Simulation summary

| formula | case | theory | H–H bond-forming distance [angstrom] | Mayer bond-order index for the developing H-H bond |
|---|---|---|---|---|
| the transition state of the gas-phase protolysis WH2Cp2 + CH3CH2OH → WH(CH3CH2O)Cp2 + H2 | singlet path | ωB97X-D3(BJ) | 0.98 | 0.56 |